First-principles data

PBEsol+DMFT predicts that Sc₃Zr₃MnSb₂ (P6̄2m) has a highest long-lived on-site d-electron moment in the paramagnetic (PM) phase of 1.098 Bohr magnetons and a max. instantaneous d moment of 2.310 Bohr magnetons.
PBEsol+DMFT gives a neutral N-site vacancy (V_N) (site 1 of 2) in Ti₈CN₄ (R3̄m) (simulation box of 26 atoms) a highest long-lived on-site d-electron moment in the paramagnetic (PM) phase of 0.142 Bohr magnetons and a max. instantaneous d moment of 1.560 Bohr magnetons.
PBEsol+DMFT predicts that Ni3Ag3Al2 (Pmm2) has a highest long-lived on-site d-electron moment in the paramagnetic (PM) phase of 0.149 Bohr magnetons, a max. instantaneous d moment of 0.986 Bohr magnetons and a ratio of the quasiparticle effective mass to the band mass of 1.476.
PBEsol+DMFT gives ScRh2Sn (P4/mmm) a highest long-lived on-site d-electron moment in the paramagnetic (PM) phase of 0.059 Bohr magnetons and a max. instantaneous d moment of 1.163 Bohr magnetons.
PBEsol+DMFT predicts that SrNiSiN (P4/nmm) has a highest long-lived on-site d-electron moment in the paramagnetic (PM) phase of 0.011 Bohr magnetons and a max. instantaneous d moment of 0.708 Bohr magnetons.
PBEsol+DMFT predicts that ScTiIr (Pnma) has a highest long-lived on-site d-electron moment in the paramagnetic (PM) phase of 0.134 Bohr magnetons, a max. instantaneous d moment of 1.607 Bohr magnetons and a ratio of the quasiparticle effective mass to the band mass of 1.076.
PBEsol+DMFT predicts that Au substituting for Rh in TiIr6Rh (Fm-3m) (1 in 4) has a highest long-lived on-site d-electron moment in the paramagnetic (PM) phase of 0.097 Bohr magnetons and a max. instantaneous d moment of 1.563 Bohr magnetons.
PBEsol+DMFT predicts that Mo3VSe3Te5 (P3m1) has a highest long-lived on-site d-electron moment in the paramagnetic (PM) phase of 0.801 Bohr magnetons and a max. instantaneous d moment of 1.996 Bohr magnetons.
PBEsol+DMFT gives ordered Mg₂Hf₀.₅Zr₀.₅FeRh₄ (I4/mmm) a highest long-lived on-site d-electron moment in the paramagnetic (PM) phase of 2.986 Bohr magnetons and a max. instantaneous d moment of 3.111 Bohr magnetons.
PBEsol+DMFT predicts that a vanadium-for-Si substitution in 3C-silicon carbide (doped with 3.7% vanadium) has a highest long-lived on-site d-electron moment in the paramagnetic (PM) phase of 0.998 Bohr magnetons and a max. instantaneous d moment of 1.812 Bohr magnetons.
PBEsol+DMFT predicts that HfZrVS₆ (P312) has a highest long-lived on-site d-electron moment in the paramagnetic (PM) phase of 1.092 Bohr magnetons, a max. instantaneous d moment of 1.922 Bohr magnetons and a ratio of the quasiparticle effective mass to the band mass of 1.987.
PBEsol+DMFT predicts that a neutral Br antisite on the S site (Br_S) (3-fold site) in MgMnBi₂S₄Br₂ (C2/m) (simulation box of 30 atoms) (remark: not the ground state) has a highest long-lived on-site d-electron moment in the paramagnetic (PM) phase of 4.804 Bohr magnetons and a max. instantaneous d moment of 4.825 Bohr magnetons.